Calculated properties

formula; space group; theory; V/N [A^3/atom]
YNbN2; Pnma, no. 62; GGA-PBEsol; 12.3